TiRu2Ge in Fm-3m, (110) surface, 4.3 Å film by HSE06 hybrid DFT (remark: doubtful: it includes the strain energy of another functional's geometry) => surface energy 2.5 J/m²
Ru-Pt-Ag compound Ru$_2$PtAg in R3m, No. 160, (11-20) face, 6.8 Å thick by PET-OMAD-S (machine-learned potential) => surface energy 2.4 J/m²
Ta-Cr compound Ta$_2$Cr in I4/mmm, No. 139, (001) face, 19.3 Å thick by HSE06 hybrid DFT (remark: doubtful: it includes the strain energy of another functional's geometry) => surface energy 2.5 J/m²
Pt-Cu compound PtCu$_3$ in I4/mmm, No. 139, (100) face, 3.7 Å thick by rev-vdW-DF2 (remark: doubtful: it includes the strain energy of another functional's geometry) => surface energy 2.0 J/m²
Ta-Mo-Pt compound Ta$_5$Mo$_4$Pt in P4/mmm, No. 123, (110) face, 9.1 Å thick by PET-OMAD-S (machine-learned potential) => surface energy 2.7 J/m²
copper cadmium gallium sulfide CuCdGaS$_3$ in Cm, No. 8, (010) face, 3.8 Å thick by HSE06 hybrid DFT => surface energy 0.3 J/m²
zirconium titanium arsenide Zr$_3$TiAs$_4$ in P3m1, No. 156, (11-20) face, 9.3 Å thick by r2SCAN meta-GGA => surface energy 1.5 J/m²
Ge$_2$Si$_2$C(010) surface in Cm, No. 8, 3.6 Å thick by MACE-MPA-0 (machine-learned potential) => surface energy 0.7 J/m²
rhodium tungsten oxide Rh$_2$WO$_6$ in P4$_2$/mnm, No. 136, (001) face, 18.0 Å thick by r2SCAN+SOC => surface energy 1.6 J/m²
hafnium zirconium carbide Hf$_4$ZrC$_5$ in I4/m, No. 87, (001) face, 9.2 Å thick by DFT (PBEsol) => surface energy 2.0 J/m²
titanium tantalum germanide TiTa$_2$Ge$_2$ in P4/mbm, No. 127, (100) face, 6.7 Å thick by DFT (PBEsol) => surface energy 2.7 J/m²
hafnium titanium nitride Hf$_4$TiN$_5$ in I4/m, No. 87, (110) face, 19.9 Å thick by HSE06 hybrid DFT (remark: doubtful: it includes the strain energy of another functional's geometry) => surface energy 2.4 J/m²
Y2Al in Pnma, (010) surface, 10.1 Å film by PET-OMat-S (machine-learned potential) => surface energy 1.0 J/m²
L10 NiFe(110) surface in P4/mmm, No. 123, 5.2 Å thick by CHGNet 0.3.0 (machine-learned potential) => surface energy 1.5 J/m²
Mn$_2$CuAs$_2$O$_8$(001) surface in P-1, No. 2, 18.5 Å thick by DFT (PBEsol) => surface energy 0.4 J/m²
strontium copper antimonide SrCuSb in P6$_3$/mmc, No. 194, (11-20) face, 4.5 Å thick by DFT (PBEsol) => surface energy 0.8 J/m²
Ti-Ta-Mo compound TiTaMo$_2$ in P4mm, No. 99, (110) face, 8.9 Å thick by HSE06 hybrid DFT (remark: doubtful: it includes the strain energy of another functional's geometry) => surface energy 2.6 J/m²
NiAsO$_4$(110) surface in I4$_1$md, No. 109, 13.2 Å thick by GAM (remark: doubtful: it includes the strain energy of another functional's geometry) => surface energy 0.2 J/m²
Ni-Fe compound Ni$_3$Fe in P4/nmm, No. 129, (100) face, 7.3 Å thick by BLYP (remark: doubtful: it includes the strain energy of another functional's geometry) => surface energy 2.0 J/m²
GaAlBAs3 in Cm, (010) surface, 9.4 Å film by WC (remark: doubtful: it includes the strain energy of another functional's geometry) => surface energy 0.8 J/m²
calcium aluminum bismuth oxide Ca$_2$AlBiO$_6$ in P2$_1$/c, No. 14, (010) face, 8.4 Å thick by HSE06 hybrid DFT => surface energy 1.3 J/m²
Rh2Pd in I4/mmm, (100) surface, 8.1 Å film by r2SCAN meta-GGA => surface energy 2.3 J/m²
VRh in Cmmm, (100) surface, 17.3 Å film by vdW-DF (remark: doubtful: it includes the strain energy of another functional's geometry) => surface energy 2.7 J/m²
distrontium silicate(001) surface in Fddd, No. 70, 9.7 Å thick by PBEsol+D3(BJ) (remark: doubtful: it includes the strain energy of another functional's geometry) => surface energy 1.1 J/m²